Computed values

Crystal	Case	Method	Remark	Result
1T-PtSe$_2$-monolayer-supported Mg5 cluster	putative global minimum, unreacted with the surface	DFT-PBEsol	the same calculation in r2SCAN+rVV10 missed its lab check; rests on an intact structure that is metastable against reacting with the surface; the flat form isn't level	per-atom dissociation energy of the supported cluster into isolated adatoms 0.18 eV; single-atom removal energy, referenced to an isolated adatom on the surface 0.36 eV; formation energy per metal atom (reference: bulk metal) 0.57 eV; binding energy per atom relative to free atoms (positive = bound) 1.14 eV; fragmentation energy, N → 3 + 2 atoms, both fragments adsorbed 0.63 eV
Zn_2/ZrN(100) (clean surface)	putative global minimum, unreacted with the surface	DFT-PBEsol	the same calculation in r2SCAN+rVV10 missed its lab check	per-atom dissociation energy of the supported cluster into isolated adatoms 0.13 eV; single-atom removal energy, referenced to an isolated adatom on the surface 0.26 eV; formation energy per metal atom (reference: bulk metal) 0.75 eV; binding energy per atom relative to free atoms (positive = bound) 0.83 eV
Mn3/Ta(110)	putative global minimum, unreacted with the surface	r²SCAN+rVV10	this method missed its lab check	per-atom dissociation energy of the supported cluster into isolated adatoms 0.07 eV; single-atom removal energy, referenced to an isolated adatom on the surface 0.16 eV; binding energy per atom relative to free atoms (positive = bound) 3.51 eV
Zn_4/GaN(10-10) (clean surface)	putative global minimum, unreacted with the surface	r²SCAN+rVV10	this method missed its lab check	per-atom dissociation energy of the supported cluster into isolated adatoms 0.15 eV; single-atom removal energy, referenced to an isolated adatom on the surface 0.46 eV; formation energy per metal atom (reference: bulk metal) 0.34 eV; binding energy per atom relative to free atoms (positive = bound) 1.35 eV; fragmentation energy, N → 2 + 2 atoms, both fragments adsorbed 0.69 eV
Mg_2/hydroxylated α-Al$_2$O$_3$(0001) with 15.3 μ-OH per nm²	putative global minimum, unreacted with the surface	HSE06+D3(BJ)//r²SCAN+rVV10	the same calculation in r2SCAN+rVV10 missed its lab check; the flat form isn't level	per-atom dissociation energy of the supported cluster into isolated adatoms -0.02 eV; single-atom removal energy, referenced to an isolated adatom on the surface -0.03 eV; binding energy per atom relative to free atoms (positive = bound) 0.57 eV
2-atom Rh cluster on H-passivated Si(111) with one H per surface Si atom	best structure found, including reacted configurations	DFT-PBEsol	the same calculation in r2SCAN+rVV10 missed its lab check; an atom lies within the surface; the lowest form lies wholly beneath the top layer; it reacts with the surface, and a lower structure may well be missing	per-atom dissociation energy of the supported cluster into isolated adatoms 0.37 eV; formation energy per metal atom (reference: bulk metal) 0.42 eV
Nb_5 cluster on clean Si-Co-Si-trilayer-terminated CoSi$_2$(111)	putative global minimum, unreacted with the surface	r²SCAN+rVV10	this method missed its lab check; a larger cell may hold a lower, longer shape; rests on an intact structure that is metastable against reacting with the surface; the flat form isn't level	per-atom dissociation energy of the supported cluster into isolated adatoms -1.11 eV; single-atom removal energy, referenced to an isolated adatom on the surface -1.39 eV; formation energy per metal atom (reference: bulk metal) 0.33 eV; binding energy per atom relative to free atoms (positive = bound) 6.43 eV; fragmentation energy, N → 3 + 2 atoms, both fragments adsorbed -0.47 eV
Re_5/TiC(100) (clean surface)	putative global minimum, unreacted with the surface	r²SCAN+rVV10	this method missed its lab check	per-atom dissociation energy of the supported cluster into isolated adatoms 1.36 eV; single-atom removal energy, referenced to an isolated adatom on the surface 0.99 eV; formation energy per metal atom (reference: bulk metal) 1.96 eV; binding energy per atom relative to free atoms (positive = bound) 6.00 eV; fragmentation energy, N → 3 + 2 atoms, both fragments adsorbed 3.95 eV
Ni_2 on hydroxylated monoclinic HfO$_2$(-111), terminal OH density 2.3 nm⁻², bridging OH density 2.3 nm⁻²	putative global minimum, unreacted with the surface	rev-vdW-DF2	the same calculation in r2SCAN+rVV10 missed its lab check; a cluster changed between flat and heaped in this method; the heaped form may be barely stable, or a saddle	per-atom dissociation energy of the supported cluster into isolated adatoms -0.24 eV; single-atom removal energy, referenced to an isolated adatom on the surface -0.48 eV; formation energy per metal atom (reference: bulk metal) 2.13 eV
Nb_4/TaC(100) (clean surface)	putative global minimum, unreacted with the surface	r²SCAN+rVV10	this method missed its lab check	per-atom dissociation energy of the supported cluster into isolated adatoms 1.51 eV; single-atom removal energy, referenced to an isolated adatom on the surface 2.94 eV; formation energy per metal atom (reference: bulk metal) 0.93 eV; binding energy per atom relative to free atoms (positive = bound) 5.83 eV; fragmentation energy, N → 2 + 2 atoms, both fragments adsorbed 2.34 eV
a 2-atom Fe cluster on monolayer 1T-SnS2	lowest form found, including any reaction with the surface	rev-vdW-DF2	the same calculation in r2SCAN+rVV10 missed its lab check; an atom lies within the surface; it reacts with the surface, and a lower structure may well be missing; its magnetic state differs between methods	per-atom dissociation energy of the supported cluster into isolated adatoms 0.08 eV; formation energy per metal atom (reference: bulk metal) 0.80 eV; binding energy per atom relative to free atoms (positive = bound) 4.24 eV
Re_6 cluster on the clean Ta-terminated θ-TaN(0001) surface	putative global minimum, unreacted with the surface	RPBE	the same calculation in r2SCAN+rVV10 missed its lab check; a larger cell may hold a lower, longer shape	per-atom dissociation energy of the supported cluster into isolated adatoms 0.09 eV; single-atom removal energy, referenced to an isolated adatom on the surface 0.19 eV; formation energy per metal atom (reference: bulk metal) 0.71 eV; binding energy per atom relative to free atoms (positive = bound) 6.34 eV; fragmentation energy, N → 4 + 2 atoms, both fragments adsorbed 0.44 eV; fragmentation energy, N → 3 + 3 atoms, both fragments adsorbed 0.68 eV
Au_5/InP(110) (clean surface)	putative global minimum, unreacted with the surface	rev-vdW-DF2	the same calculation in r2SCAN+rVV10 missed its lab check; may include a change of the surface itself; rests on an intact structure that is metastable against reacting with the surface; the flat form isn't level	per-atom dissociation energy of the supported cluster into isolated adatoms 0.52 eV; single-atom removal energy, referenced to an isolated adatom on the surface 0.55 eV; formation energy per metal atom (reference: bulk metal) 0.48 eV; binding energy per atom relative to free atoms (positive = bound) 2.89 eV; fragmentation energy, N → 3 + 2 atoms, both fragments adsorbed 0.17 eV